Computed values

near-interface V_C at SiO2/4H-SiC(1-100), 5.6 Å into the 4H-SiC from interface 1, at a site bonded to 4 Si by HSE06 (remark: one site in one model; shallow levels aren't counted) → stable charge state at the CBM of 4H-SiC -2 e